TaIr (#51), single-crystalline, (001) top surface, in-plane current with I ⟂ [010], specularity parameter p = 0 at all surfaces / PBEsol + a Boltzmann size-effect model (remark: not checked against measurements; its bulk resistivity comes from a calculation that missed its lab check; the lattice has imaginary phonons at 295 K in one or more functionals) / electrical resistivity as a 5 nm thin film at 295 K 57.6 μΩ cm / electrical resistivity as a 10 nm thin film at 295 K 51.4 μΩ cm / electrical resistivity as a 20 nm thin film at 295 K 48.1 μΩ cm
LuCu₂ (#74), J ∥ [010] on (100), single crystal, Fuchs-Sondheimer-type diffuse surfaces with p = 0 / r2SCAN + a Boltzmann size-effect model (remark: not checked against measurements; its bulk resistivity comes from a calculation that missed its lab check) / electrical resistivity as a 5 nm thin film at 295 K 28.2 μΩ cm / electrical resistivity as a 10 nm thin film at 295 K 24.8 μΩ cm / electrical resistivity as a 20 nm thin film at 295 K 22.9 μΩ cm
ScPtGa (Pnma), (101) top surface, current along [010], single crystal with fully diffuse surfaces / r2SCAN + a Boltzmann size-effect model (remark: not checked against measurements; its bulk resistivity comes from a calculation that missed its lab check) / electrical resistivity as a 5 nm thin film at 295 K 40.3 μΩ cm / electrical resistivity as a 10 nm thin film at 295 K 33.6 μΩ cm / electrical resistivity as a 20 nm thin film at 295 K 30.2 μΩ cm
HfAu3 (Pmmn), (101) top surface, current along [010], single crystal with fully diffuse surfaces, with the a axis shorter than b / r2SCAN + a Boltzmann size-effect model (remark: not checked against measurements; its bulk resistivity comes from a calculation that missed its lab check) / electrical resistivity as a 5 nm thin film at 295 K 23.1 μΩ cm / electrical resistivity as a 10 nm thin film at 295 K 18.7 μΩ cm / electrical resistivity as a 20 nm thin film at 295 K 16.4 μΩ cm